Calculated properties

Within PBEsol, triclinic CsRbSe$_6$ (P1) (remark: doubtful: it relaxed to a cell whose proportions differ from the given one's by over 8%) is found to have a hole mass (harmonic mean over directions) of 1.615 m_e and an energy of mixing from CsSe3 and RbSe3 in the P-1 structure of 2.350 meV/atom. orthorhombic TlKS (Pnma) was studied in HSE06, where its hole mass (harmonic mean over directions) equals 1.848 m_e and its median energy of the optical transitions equals 5.000 eV. tetragonal Cs$_4$TlCl$_5$ (I4) was studied in r2SCAN (remark: doubtful), where its hole mass (harmonic mean over directions) equals 2.238 m_e. monoclinic WMoSe$_2$Te$_2$ (C2/m) was studied in TASK, where its hole mass (harmonic mean over directions) equals 1.150 m_e. Within PBEsol+D3(BJ), tetragonal Mg$_5$SSe$_4$ (I-4) is found to have a hole mass (harmonic mean over directions) of 0.542 m_e. Mg4Nb2O9 (P-3c1) was studied in PBEsol (remark: doubtful), where its hole mass (harmonic mean over directions) equals 2.772 m_e. monoclinic PbAtI (Cm) was studied in BEEF-vdW (remark: doubtful), where its hole mass (harmonic mean over directions) equals 2.054 m_e. orthorhombic Ba$_3$CaTe$_2$Se$_2$ (Cmmm) was studied in HSE06, where its hole mass (harmonic mean over directions) equals 0.401 m_e and its energy of mixing from Ba3CaSe4 and Ba3CaTe4 in the Cmmm structure equals 51.31 meV/atom. Ge2SbAsF10 (P1) was studied in LDA, where its hole mass (harmonic mean over directions) equals 3.588 m_e. Within mTASK, triclinic Ag$_2$CdGeTe$_3$S (P1) is found to have a hole mass (harmonic mean over directions) of 0.281 m_e. Within v2-sregTM, Al8 Ga1 In1 P8 Sb2 (C2) is found to have a hole mass (harmonic mean over directions) of 0.345 m_e. orthorhombic CsKMg$_2$SbAs (Imm2) was studied in r2SCAN, where its hole mass (harmonic mean over directions) equals 0.592 m_e, its shear modulus (Hill average) equals 12.33 GPa, its Young's modulus (Hill average) equals 30.43 GPa, its energy of mixing from CsKMg2Sb2 and CsKMg2As2 in the P4mm structure equals 9.356 meV/atom, its Poisson's ratio (Hill average) equals 0.234 and its longitudinal speed of sound in a polycrystal equals 3.163 km/s. Within HSE06, tetragonal NaLiMnBr$_4$ (I-4) is found to have a hole mass (harmonic mean over directions) of 1.675 m_e, a shear modulus (Hill average) of 2.88 GPa, a Young's modulus (Hill average) of 7.72 GPa, an elastic constant C11 of 11.17 GPa, an elastic constant C12 of 6.19 GPa and an elastic constant C13 of 7.28 GPa. A sheet of Sb2SSeTe (C2/m) (1 layer) was studied in rVV10, where its hole mass (harmonic mean over directions) equals 0.244 m_e. Within r2SCAN, Cd5HgS2Se4 (P1) is found to have a hole mass (harmonic mean over directions) of 0.216 m_e and an energy of mixing from Cd3SSe2 and Hg3SSe2 in the Cc structure of 4.173 meV/atom. Within PBEsol, monoclinic Rb$_2$CaZn$_2$Se$_2$S$_2$ (Cm) (remark: doubtful) is found to have a hole mass (harmonic mean over directions) of 0.795 m_e.